DFT results

DFT (r2SCAN) run on GaAs in F-43m, (001)[100] shear loading, all other σij = 0 finished: shortest Ga–As bond length at peak stress among bonds present in the unstrained crystal = 2.41 Å, longest Ga-As distance at maximum stress among pairs that are neighbours in the undeformed lattice = 2.60 Å